r²SCAN predicts that Ba<sub>5</sub>CAs<sub>2</sub> [P-1, #2] has a density of 4.76 g/cm³, an energy above competing phases of 105 meV/atom, a cohesive energy of 3.71 eV/atom and a states at Fermi level of 0.28 per eV per atom. When Co3Se4 (bornhardtite, Fd-3m) is measured, the density is 6.17 g/cm³. r²SCAN gives tricobalt tetraselenide [P2/m, #10] a density of 6.93 g/cm³, a cohesive energy of 3.76 eV/atom and a states at Fermi level of 0.135 per eV per atom. r²SCAN predicts that YIn<sub>3</sub>O<sub>6</sub> [Ia-3, #206] has a density of 6.47 g/cm³, an energy above competing phases of 41 meV/atom and a cohesive energy of 5.15 eV/atom. As measured, Cu4O3 (I41/amd) has a density of 6.04 g/cm³ (paramelaconite, tetragonal). r²SCAN gives Cu<sub>4</sub>O<sub>3</sub> [I4<sub>1</sub>/amd, #141] a density of 6.06 g/cm³ and a cohesive energy of 4.09 eV/atom.